Computed values

[rev-vdW-DF2] Pt-substitutional W in freestanding ML 1T-PtSe2 (remark: a lower bound, as the guest's own compounds aren't counted; not checked against measurements): formation energy when neutral (Pt-rich, with W from bcc W) = 1.43 eV, formation energy when neutral (Se-rich, with W from bcc W) = 0.55 eV
[DFT (r2SCAN)] germanium (Fd-3m), in biaxial tension in (100), equal strains in the plane, free along its normal: distance between the Ge-Ge neighbours that the load stretches most (at 19% biaxial strain) = 2.637 Å, distance between the Ge-Ge neighbours that the load stretches most (at 20% biaxial strain) = 2.638 Å
[ωB97M-V/SMD//B3LYP-D4 with 12 explicit outer waters] [Al(H2O)6]3+ + F- = [AlF(H2O)5]2+ + H2O (aqueous) (remark: this method missed its lab check; the method's mean absolute error on like measurements is 1.8 log units): log10 of the binding constant at 25 °C = 6.1, standard Gibbs energy of reaction at 25 °C = -35.1 kJ/mol
[PBE0-D3(BJ)] gas-phase reaction WO2H2 → WO2H + H: W-H distance to the leaving ligand in the reactant = 1.724 Å, total Wiberg-Mayer bond order to the leaving ligand = 0.79, relaxed force constant of the bond that breaks = 232 N/m, Bader charge on the leaving ligand in the reactant = -0.39 e, electronic dissociation energy to unrelaxed fragments = 345 kJ/mol
[r2SCAN+rVV10] a free-standing (010) film of 6 cation layers cut from polar orthorhombic (Pca21) Hf0.5Zr0.5O2, polar axis c, Hf and Zr in alternate planes, bare (remark: not checked against measurements): surface energy (mean of both faces) = 2.2 J/m2, energy relative to the bulk monoclinic (P21/c) phase = 647.0 meV per cation, energy of the crystal that it was cut from relative to the bulk monoclinic (P21/c) phase = 38.7 meV per cation, magnitude of the difference between its faces' vacuum levels = 0.00 eV
[PBE0-D3(BJ) on r2SCAN+rVV10 geometries] a-SiBCN containing 8 at.% H (Si28B24N54C8H10 cell), reaction Si-N + H2 → Si-H + H-N of one molecule with one Si-N bond, at one 1.75 Å bond picked as typical, with the attacked Si bonded to 4 N, and the leaving N to 1 B and 2 Si at angles of 109° and 129° to the bond (remark: not checked against measurements; the glass is a bond-switching model; this glass's gap and easiest reactions may be those of defects): energy of the molecule beside the bond before it reacts (relative to the free gas and the empty glass) = 0.24 eV
[transition-state theory on r2SCAN+rVV10] amorphous SiO2 with 4.1×10¹⁴ OH/cm², bis(ethylcyclopentadienyl)ruthenium adsorbed on a full inhibitor layer of CF3COOH (bound by CF3COOH + OH* → C2O2F3* + H2O; 3.4 per nm²), 1.45 nm² cell, gas at 10 Pa (remark: not checked against measurements; crowded by its periodic images; one patch of a glass that a learned potential made; the slab has a lower form; with estimated vibrations): log10 of the equilibrium fractional coverage by the intact molecule, ignoring reactions (250 °C) = -8.3
[optB88-vdW//r2SCAN+rVV10] bare Cu(111), reaction HfCp2Me2 → C12H15Hf* + H* (by C-H scission; HfCp2Me2 = bis(cyclopentadienyl)dimethylhafnium), 0.88 nm² cell (remark: r2SCAN+rVV10 missed its lab check on barriers): activation barrier (from the adsorbed state) = 1.38 eV, transition-state energy (relative to the separated reactants) = 0.52 eV
[DFT (r2SCAN)] the Σ57 (871)[-111] symmetric tilt grain boundary in bcc Mo: shortest Mo-Mo distance = 2.47 Å
[r2SCAN+rVV10] Sc-doped m-ZrO2 (space group P21/c), 6.25 cat.% Sc, with 1.56% compensating and 1.56% uncompensated vacancies on the O sites, stress-free, one quasi-random Zr30Sc2O62 cell (remark: not checked against measurements): mean static permittivity (at fixed strain) = 19.4, mean optical permittivity = 5.01, lowest principal static permittivity (at fixed strain) = 16.3, middle principal static permittivity (at fixed strain) = 20.3, highest principal static permittivity (at fixed strain) = 21.7
[r2SCAN+rVV10] boron-doped wurtzite GaN (16.7% of cation sites), (0001) film at -3% biaxial strain, one quasi-random Ga40B8N48 cell, single domain (remark: this method missed its lab check): piezoelectric constant d33,f of a clamped film (along its normal) = -0.53 pm/V
[RPBE] P on the Si site at the (113) twin boundary in C54 TiSi2, one solute atom per 0.72 nm², with a the shortest axis and c the longest (remark: not checked against measurements; the fracture surfaces are metastable): Rice-Wang change in the work of separation per solute atom (negative if embrittling) (solute at its most stable site on either fracture surface) = -0.64 eV